* 0.50 ML O/Mo(110) in the (2×1) phase (3-fold hollow sites), reaction H2 → H* + H* (with one H going to the surface's O), 1.12 nm² cell: r2SCAN+rVV10 atoms-in-molecules (AIM) charge of the reacting Mo atom at the transition state 0.33 e, atoms-in-molecules (AIM) charge of the reacting O atom at the transition state -1.10 e